compound & symmetry & case & method & remark & result \\
\hline
chalcopyrite GaAs0.5P0.5 & - & substitutional Mg on the Ga site (Mg(Ga)), in the growth limit that most favours this defect & r²SCAN with HSE06 band edges & - & E_f(q = 0, E_F = E_VBM) 1.25 eV; E_f(q = -1, E_F = E_VBM) 1.29 eV \\
(0 0 1) orthorhombic CaY2O4 surface & Pnma & top layer O, then O and Ca & DFT-r2SCAN & - & computed forbidden gap width at the crystal surface 4.25 eV \\
monoclinic HfO2 & P21/c & Ba on Hf's site next to La on Hf's site & DFT-HSE06 & the host may rearrange around Ba_Hf–La_Hf(-1) & net magnetic moment of the defect with charge -1 0 μB \\
(1 0 0) tetragonal Y3Ag2Au surface & P4/mmm & top layer 3 Y, then Ag2Au & DFT-r2SCAN & - & workfunction 3.29 eV \\
monoclinic Ba2MnV2O8(OH) & P2_1/m & (1 0 -1) face, top layer BaO2, then 2 V & r²SCAN+U & - & atom-projected moment m of the Mn atoms closest to the surface 3.33 μB \\
CuAl3P2Se2 & P-4m2 & Co on Cu's site, in the growth that favours it most & r²SCAN with HSE06 band edges & further charges may be stable & E_f(q = +1, E_F = E_VBM) 0.23 eV; E_f(q = 0, E_F = E_VBM) 1.28 eV \\
(0 0 1) trirutile CuTa2O6 surface & - & top layer a half-occupied layer of CuO2, then TaO2 & DFT-r2SCAN & - & atom-projected moment m of the Cu atoms closest to the surface 0.54 μB \\
beta-Si3N4 & P6_3/m & B–O defect pair (B(Si)–O(N)) & DFT-r2SCAN & - & complex binding energy (positive if bound) for B(Si)^-1 + O(N)^+1 ⇌ (B(Si)-O(N))^0 1.92 eV \\
orthorhombic BaGeOF4 & Pbcm & F vacancy (V(F)), site multiplicity 8, Wyckoff letter e, coordinates 0.32 0.58 0.52 & r²SCAN with HSE06 band edges & further charges may be stable & luminescence band width at 300 K for capture of a hole by the defect with charge -1 0.87 eV \\
monoclinic Ga2O3 & - & Hf–Sn defect pair (Hf(Ga)–Sn(Ga)) & PBE0 & at or just beyond a band edge in HSE06 & charge-state transition level (+2/0) referenced to the VBM 4.70 eV; charge-state transition level (+2/0) under the CBM 0.20 eV \\
(10-11) C14 SmOs2 surface & - & top layer SmOs, then Sm & DFT-r2SCAN & - & workfunction 2.83 eV \\
Cs2ReO3Cl3 & Pnma & (101) surface, ending in 2 Cl over CsCl, from the bulk band edges & DFT-HSE06 & - & VBM depth below vacuum 7.50 eV \\
trigonal Ba2TeI2 & P-3m1 & - & DFT-HSE06 & - & computed monolayer band gap 3.48 eV \\
monoclinic PbTi2O6 & C2/m & Pb vacancy (V(Pb)) & r²SCAN with HSE06 band edges & further charges may be stable & charge-state transition level (+4/+3) referenced to the VBM 1.08 eV; charge-state transition level (+4/+3) under the CBM 1.14 eV; charge-state transition level (+3/0) referenced to the VBM 1.27 eV; charge-state transition level (+3/0) under the CBM 0.95 eV; charge-state transition level (0/-4) referenced to the VBM 1.77 eV; charge-state transition level (0/-4) under the CBM 0.45 eV \\
cubic Lu2O3 & Ia-3 & substitutional Ce on the Lu site (Ce(Lu)), 8a site (0, 0, 0), most favorable growth conditions for the defect & r²SCAN with HSE06 band edges & - & formation energy for E_F in the middle of the band gap -0.34 eV \\
(0 0 1) tetragonal ordered CuGa0.5Al0.5Te2 surface & I-42m & top layer a half-occupied layer of Cu, then 2 Te, from the bulk band edges & r²SCAN+rVV10 & - & VBM depth below vacuum 4.53 eV \\
ZrSe2 & P-6m2 & layer: kind 2 of 3 & r²SCAN+rVV10 & - & energy per unit area required to peel a layer from the bulk 16.7 meV Å⁻²; exfoliation energy 67 meV atom⁻¹; exfoliation energy for a more favorable stacking order 17.8 meV Å⁻²; ionization potential (IP) of the isolated layer 6.66 eV \\
epsilon-Ag2V4O11 & - & O self-interstitial (O(i)), chemical potential limit: equilibrium with host decomposition phases & r²SCAN with HSE06 band edges & further charges may be stable & formation energy for E_F in the middle of the band gap 1.90 eV \\
(0 0 1) monoclinic Ba3ScBi3 surface & P2_1/c & top layer Ba, then Bi & r²SCAN+rVV10 & - & surface energy γ 0.51 J/m² \\
Ca2SeS & R-3m & (10-17) surface, ending in half a plane of S over Ca, from the bulk band edges & DFT-r2SCAN & - & VBM depth below vacuum 5.28 eV \\
tetragonal ordered SrSe0.75S0.25 & P4/mmm & substitutional N on the S site (N(S)) & r²SCAN+rVV10 with HSE06 band edges & - & zero-phonon transition energy for electron capture by the q = 0 defect 1.60 eV; relaxation energy for electron capture in charge state 0 0.73 eV; average phonon energy for electron capture in charge state 0 17 meV; Huang–Rhys factor (lower bound) for electron capture in the 0 charge state 42.5; classical energy barrier to non-radiative electron capture by the defect in charge state 0 0.26 eV; peak emission energy E_em for electron capture at charge 0 (if radiative) 0.87 eV \\
(1 0 0) monoclinic SbTeSe surface & C2/m & top layer Te, then Se & r²SCAN+rVV10 & - & surface energy γ 0.35 J/m² \\
barytocalcite Ba0.5Ca0.5CO3 & - & substitutional Cl on the O site (Cl(O)), site multiplicity 2, Wyckoff letter e, coordinates 0.64 0.25 0.51 & r²SCAN with HSE06 band edges & further charges may be stable & N_unpaired (q = +1) 0.00; N_unpaired (q = 0) 1; N_unpaired (q = -1) 0.00 \\
dzharkenite (FeSe2) & - & substitutional I on the Se site (I(Se)) & DFT-HSE06 & - & charge-state transition level (+1/0) referenced to the VBM 1.57 eV; charge-state transition level (+1/0) under the CBM 0.01 eV \\